At the TPSS level, Al4In2WO12 (P1) (remark: doubtful: it includes the strain energy of another functional's geometry) shows a mixing energy relative to Al6WO12 and In6WO12 in the R-3 structure of 40.05 meV per atom.